Calculated properties

Within r2SCAN, rhombohedral ordered Cd$_{0.25}$Hg$_{0.75}$S$_{0.5}$Te$_{0.5}$ in R3m, No. 160 (ε = +2% along [1$\bar{1}$00], all other strain components zero) is found to have a strain energy of 2.291 meV per atom and a stress along the uniaxial loading direction (positive for tension) of 1.303 GPa.
rhombohedral Al$_{4}$CoPtRh$_{2}$ in R$\bar{3}$m, No. 166 (ε$_{biax}$ = -2% in the (0001) plane) was studied in MACE-MPA-0 (machine-learned potential), where its strain energy equals 12.44 meV per atom and its mean in-plane stress σ$_{∥}$ (positive = tensile) equals -7.615 GPa.